Calculated properties

[r²SCAN+rVV10] Pca2_1 HfO2 (001) slab in vacuum (4 cation layers), c-axis polarization, 1×2 surface periodicity, positive face gaining and negative face losing 1 O²⁻ per 52 Å² (remark: not checked against measurements; it may have no barrier to the lower form; only metastable): eff. coordination no., cation layer 1 from the positive-polarization side = 4.8, eff. coordination no., cation layer 2 from the positive-polarization side = 6.8, eff. coordination no., cation layer 3 from the positive-polarization side = 6.7, eff. coordination no., cation layer 4 from the positive-polarization side = 5.2
[r²SCAN+rVV10] free-standing (101) slab of nonpolar orthorhombic (Pbcn) Hf0.5Zr0.5O2 with 8 cation layers, indexing cell: 4.9 × 5.7 × 5.2 Å, cation order: alternating Hf/Zr planes, H2O coverage: 3 per 41 Å² cell on each face (remark: not checked against measurements): ECN of cation layer 1 from each surface, averaged over the two sides = 5.55, ECN of cation layer 2 from each surface, averaged over the two sides = 5.9, ECN of cation layer 3 from each surface, averaged over the two sides = 5.8, ECN of cation layer 4 from each surface, averaged over the two sides = 5.8
[r²SCAN+rVV10] a free-standing (110) film of 4 cation layers cut from α-PbO2-type (Pbcn) GeO2, indexed on a 4.3 × 5.3 × 4.8 Å cell, with 2 HF taken up on each face per 33 Å² cell (remark: not checked against measurements): ECN of cation layer 1 from each surface, averaged over the two sides = 5.9, ECN of cation layer 2 from each surface, averaged over the two sides = 6.0
[r²SCAN+rVV10] substrate-free film of 10 cation layers cut parallel to (0001) from a wurtzite-type ZnO crystal (P63mc), 2×2 slab, F⁻ on the positive side and H⁺ on the negative side, each at a coverage of 2 per 36 Å² (remark: not checked against measurements): eff. coordination no., cation layer 1 from the positive-polarization side = 4.3, eff. coordination no., cation layer 2 from the positive-polarization side = 4.0, eff. coordination no., cation layer 3 from the positive-polarization side = 4.0, eff. coordination no., cation layer 4 from the positive-polarization side = 4.0, eff. coordination no., cation layer 5 from the positive-polarization side = 4.0, eff. coordination no., cation layer 6 from the positive-polarization side = 4.0
[r²SCAN+rVV10] free-standing (10-10)-cut membrane of corundum-structured Al2O3 (R-3c) comprising 12 cationic layers, orientation given for a 4.8 × 4.8 × 13.0 Å bulk cell, 2 × 2 nitrogen atoms replacing 2 × 3 oxygen atoms per 62 Å² cell on each face (remark: not checked against measurements): ECN of cation layer 1 from each surface, averaged over the two sides = 3.4, ECN of cation layer 2 from each surface, averaged over the two sides = 4.3, ECN of cation layer 3 from each surface, averaged over the two sides = 5.3, ECN of cation layer 4 from each surface, averaged over the two sides = 5.7, ECN of cation layer 5 from each surface, averaged over the two sides = 5.8, ECN of cation layer 6 from each surface, averaged over the two sides = 5.8